Q: What does r²SCAN give for Cs4Pu3O12 (space group I4/mmm)?
A: The formation enthalpy is -2.32 eV per atom.

Task: estimate the r²SCAN result for Zr2CuIn8 (space group P4/mmm) (NM calculation).
Answer: density 7.99 g/cc, crystal binding energy relative to isolated atoms 3.33 eV per atom and DOS at the Fermi level 0.267 per eV per atom

Q: What does PBE give for Na2BeGeO4 (space group Pc)?
A: The formation enthalpy is -2.00 eV per atom.

Task: estimate the r²SCAN result for Ba2ScUO6 (space group Fm-3m).
Answer: density 7.05 g/cc, energy above the lowest-energy combination of other phases -85 meV per atom and crystal binding energy relative to isolated atoms 6.64 eV per atom

Q: What does HSE06 give for CrFeBe4 (space group F-43m)?
A: The calculated VBM–CBM gap is 0.00 eV.

Q: What does r²SCAN give for AgBiSeCl2 (space group Cmcm)?
A: The net magnetization is 0.00 μB per atom.

Q: What does DD-RSH-CAM with spin-orbit coupling give for matlockite-type PbBrF?
A: The calculated VBM–CBM gap is 3.87 eV.

Task: estimate the r²SCAN result for ordered Ga0.5Al0.5As (space group Pna2_1).
Answer: calculated VBM–CBM gap 1.64 eV

Q: What does r2SCAN linear response, mean field give for SrCu2O3 (space group I4_1/amd)?
A: The mean-field Néel temperature T_N from linear-response theory is 541 K.

Task: estimate the r²SCAN result for Mn2(OH)3I (space group P2_1/m).
Answer: maximum local moment m_max 4.21 μ_B, magnetic polarization J 0.00 T and ferromagnetic stabilization energy relative to the lowest competing magnetic order -20 meV per magnetic atom

Q: What does Boltzmann equation in PET-MAD, on a structure that the potential relaxed and DFT didn't give for Cs2PdO2 (space group Immm) (temperature: 300)?
A: The off-diagonal fraction κOD/κL at 300 K (phonon Boltzmann transport, MLFF) is 3 %, the four-phonon scattering rate normalized to the total rate for heat-carrying phonons at 300 K (BTE with MLP force constants) is 17 % and the phonon mean free path at 50% cumulative lattice thermal conductivity at 300 K (BTE, machine-learning potential) is 7.8 nm.

Task: estimate the r²SCAN result for V6MoGe6 (space group P6/mmm).
Answer: net magnetization 0.00 μB per atom

Task: estimate the r²SCAN result for YVB4 (space group Pbam).
Answer: net magnetization 0.00 μB per atom

Task: estimate the PBE result for YSc3Al8 (space group P-4m2).
Answer: density 3.24 g/cc, energy above the lowest-energy combination of other phases 6 meV per atom, crystal binding energy relative to isolated atoms 4.16 eV per atom and DOS at the Fermi level 0.63 per eV per atom

Q: What does r²SCAN give for InSiS3 (space group Fdd2) (NM calculation)?
A: The average volume per atom is 21.5 A^3/atom.

Task: estimate the r²SCAN result for TeO2F2 (space group R-3c).
Answer: density 5.38 g/cc, energy above the lowest-energy combination of other phases 11 meV per atom and crystal binding energy relative to isolated atoms 3.45 eV per atom